DFT results

MACE-MPA-0+D3(BJ) (machine-learned potential) gives Bi$_{2}$O$_{8}$SbV (No. 82) (remark: doubtful: the cell and its end members may not have kept one structure) a ΔH$_{mix}$ relative to BiVO$_{4}$ (I41/a) and BiSbO$_{4}$ (I41/a) of 7.760 meV per atom.